DFT results

[DFT (r2SCAN)] SrY3Co (Pm-3m): average volume per atom = 31.8 A^3/atom
[DFT (r2SCAN)] Sc2HfNi4Ge2Si2 (Immm, orthorhombic): average volume per atom = 14.3 A^3/atom
[DFT (r2SCAN)] CaGeF6 (P312): average volume per atom = 13.6 A^3/atom
[DFT (r2SCAN)] Li4CrO5 (C2/c): average volume per atom = 9.4 A^3/atom
[DFT (r2SCAN)] Y5Al2Ge (I4/mcm): average volume per atom = 26.1 A^3/atom
[DFT (r2SCAN)] RbTl2Zn2F7 (I4/mmm, tetragonal): average volume per atom = 15.6 A^3/atom
[DFT (r2SCAN)] Mg2CoB6 (Pbam, orthorhombic): average volume per atom = 8.7 A^3/atom
[DFT (r2SCAN)] La5PdAg4 (P4/mmm, tetragonal): average volume per atom = 27.1 A^3/atom
[r2SCAN+rVV10] Na2PtBr6 (P21/c): average volume per atom = 26.6 A^3/atom
[DFT (r2SCAN)] NbNi4Al3 (R-3m): average volume per atom = 12.5 A^3/atom
[DFT (r2SCAN)] ScPdZnAl (F-43m, cubic): average volume per atom = 16.0 A^3/atom
[DFT (r2SCAN)] Ti8NiPd3 (P4/mmm, tetragonal): average volume per atom = 15.6 A^3/atom